Q: What does r2SCAN+rVV10//rev-vdW-DF2 give for Si₂H₆ on Mo(110) with 8.9 preadsorbed Cl atoms per nm² (cell cross-section 1.12 nm^2) (remark: a rough estimate, and no saddle)?
A: The energy barrier for the molecule to penetrate the adlayer, relative to the gas phase is 0.30 eV.

Q: What does transition-state theory on ωB97M-V//r2SCAN+rVV10 give for the reaction Mo(CO)6 → MoC6O6(NH2)* (in which the surface's Si-N bond parts, with what it took from the surface in brackets) at a full inhibitor layer of butanal (bound by butanal → C4H8O*; 0.9 per nm²) on amorphous Si3N4 with 4.3 NH2 and 4.3 NH per nm² (1.16 nm² cell, gas at 10 Pa) (remark: not checked against measurements; from a constrained structure, not a true saddle; its edge-sharing tetrahedra may be unusually reactive; one patch of a glass that a learned potential made; the product can fall back, so it assumes a further step that takes 1 s; the slab has a lower form; with estimated vibrations)?
A: The log10 of net reaction events per site per second at 150 °C, disregarding competing reactions is -15.5, the log10 of net reaction events per site per second at 250 °C, disregarding competing reactions is -12.6 and the log10 of net reaction events per site per second at 350 °C, disregarding competing reactions is -11.1.

Task: estimate the LDA result for TiO₂ in the rutile structure with Sb on 2 of the Ti sites and N on 2 of the O sites in 8 formula units (stress-free Imm2 phase, lowest-energy configuration sampled, parent rutile axes ordered a ≤ b) (remark: the same calculation in PBEsol on the r2SCAN+rVV10 structure missed its lab check).
Answer: aa component of the electronic dielectric tensor 7.03, relative permittivity at optical frequencies for E ∥ b 7.03 and electronic (ion-clamped) permittivity along c 8.24

Task: estimate the HSE06 on r2SCAN geometries result for a Ga atom (bonded to 4 O; 3.00 Å from the defect) at interstitial H (charge -1; as a hydroxyl; nearest metals In at 2.6 Å, Ga at 2.8 Å, Ga at 2.8 Å, In at 2.9 Å and Ga at 3.0 Å) in amorphous oxide of In and Ga in the atomic ratio 3:1 (remark: such values missed their lab check; a learned potential made the glass; it may ionize in a larger cell; metals trap two of the electrons, and in HSE06 such forms are almost never as stable as charge +1).
Answer: ⁷¹Ga NMR quadrupolar coupling parameter C_Q 23.6 MHz

Q: What does RPBE//rev-vdW-DF2 give for the reaction (Cp)* → CHCHCHCHCH* on Al-terminated θ-CuAl2(001)?
A: The energy barrier for the surface reaction from the adsorbed initial state is 1.61 eV.

Q: What does r2SCAN+rVV10 + harmonic transition-state theory on rescaled rev-vdW-DF2 geometries and vibrations give for outward hopping of atomic H at the Rh(100) facet (1.7 H/nm², most stable site at depth 2.15–4.3 Å → most stable subsurface site at depth ≤ 2.15 Å, no tunneling correction)?
A: The log₁₀ k (T = 200 °C, k in s⁻¹) is 7.0, the log₁₀ k (T = 300 °C, k in s⁻¹) is 8.0 and the log₁₀ k (T = 400 °C, k in s⁻¹) is 8.7.

Q: What does DD-RSH-CAM give for Fe on Zn's site in ZnInGaO4 (R3m) (remark: this charge state isn't settled)?
A: The nearest-neighbor Fe-O distance (charge state +3) is 1.85 Å, the magnitude of the Fe displacement from its lattice site for defect charge +3 is 0.15 Å, the nearest-neighbor Fe-O distance (charge state +1) is 1.91 Å, the magnitude of the Fe displacement from its lattice site for defect charge +1 is 0.05 Å, the nearest-neighbor Fe-O distance (charge state 0) is 2.01 Å and the magnitude of the Fe displacement from its lattice site for defect charge 0 is 0.09 Å.

Q: What does r2SCAN on r2SCAN+rVV10 geometries give for a surface Si atom (bonded to 3 Si, and to N of the adsorbate; 0.4 Å below the adsorbate-free surface's top heavy atom) beside the adsorbed product of the step Hf(NEtMe)4 → Hf(NEtMe)3* + NEtMe* on Si(100)-p(2×2) (clean, buckled dimers) (at a coverage of 0.85/nm²) (remark: the product may have lower forms)?
A: The Bader effective charge of silicon in the ground state is 0.30 e and the Q_Bader of Si (final state, incl. core-hole charge) is -0.53 e.

Q: What does r2SCAN+rVV10 give for W3/Pt(111) (lowest-energy flat-lying configuration) (remark: the program warned about an electronic state)?
A: The d_min(W-W) in the cluster is 2.47 Å, the distance to the nearest surface Pt atom is 2.54 Å, the sum of the Bader charges of the cluster atoms is 1.98 e, the m_s of the cluster (Hirshfeld, net) is 0.0 Bohr magnetons and the cluster–support adhesion energy, E_adh (gas-phase cluster fixed in the adsorbed geometry as reference, positive for binding) is 12.94 eV.

Q: What does PBE0-D3(BJ)//ωB97X-D3(BJ) give for the gas-phase ion-pair formation e⁻ + BMe(NH2) → BMe⁺ + NH2⁻ + e⁻ (remark: not checked against measurements)?
A: The 0 K thermochemical limit for the reaction is 12.81 eV.

Q: What does PBEsol give for Li at an interstitial site (Liᵢ) in zincblende GeSi (F4̄3m) (ordered host, defect in charge state +1)?
A: The Li-Ge bond length (4 nearest Ge atoms) is 2.49 Å, the spring constant along the Li–Ge axis for each of the 4 nearest Ge atoms is 2.4 eV/Å², the Li-Si bond length (6 nearest Si atoms) is 2.80 Å and the spring constant along the Li–Si axis for each of the 6 nearest Si atoms is 0.8 eV/Å².

Task: estimate the RPBE result for the Σ9 (111)/(-1-15)[1-10] asymmetric tilt grain boundary in CsCl-type IrAl (remark: not checked against measurements).
Answer: W_sep 2.86 J m-2

Task: estimate the r2SCAN-D4//ωB97X-D3(BJ) result for the gas-phase dissociative electron attachment e⁻ + Nb(NEt2)3 → Nb(NEt2)2 + NEt2⁻ (remark: not checked against measurements).
Answer: 0 K thermochemical limit for the reaction 2.40 eV

Q: What does r2SCAN give for (0001) cleavage through a layer of interstitial F in Ru (P6₃/mmc) (3.95 F atoms/nm² (1 per 4 primitive surface cells), charge-neutral supercell, cleaved between atomic layers 2.13 Å apart)?
A: The rigid-body separation energy E_sep at a crack opening of 0.25 Å is 0.338 J m-2, the rigid-body separation energy E_sep at a crack opening of 0.45 Å is 0.855 J m-2, the rigid-body separation energy E_sep at a crack opening of 0.65 Å is 1.351 J m-2, the rigid-body separation energy E_sep at a crack opening of 0.9 Å is 1.886 J m-2, the rigid-body separation energy E_sep at a crack opening of 1.4 Å is 2.661 J m-2 and the rigid-body separation energy E_sep at a crack opening of 2.2 Å is 3.237 J m-2.

Task: estimate the rev-vdW-DF2 result for the bond scission step SiH₂Cl₂* → SiHCl₂* + H* on the Co/Si-terminated (100) facet of CoSi decorated with Co adatoms at 20.5 nm⁻² (cell cross-section 1.17 nm^2) (remark: this method missed its lab check on clean surfaces' barriers; the saddle is mainly another motion than the bond's breaking; it binds differently on the clean surface; further bonds break past the saddle).
Answer: ΔE_a,app (covered − clean), with gas-phase reference states 0.78 eV

Task: estimate the harmonic transition-state theory on rev-vdW-DF2 result for the reaction Al(C2H5)2(EtCp)* → Al(C2H5)2* + (EtCp)* on Al/Ni-terminated NiAl(110) (remark: this method missed its lab check on barriers; a bond is so stretched that an adsorbate may be little more than its pieces; only an estimate, as no saddle converged).
Answer: 200 °C forward rate constant, log10(k/s⁻¹) 9.2, 300 °C forward rate constant, log10(k/s⁻¹) 9.9 and 400 °C forward rate constant, log10(k/s⁻¹) 10.4